DFT results

With r2SCAN, we obtain for Sr2ZnWO6 [I4/m] a mean Bader basin volume (Sr) of 15.8 Å³, a mean Bader basin volume (Zn) of 8.4 Å³, a mean Bader basin volume (W) of 8.4 Å³ and a mean Bader basin volume (O) of 12.7 Å³.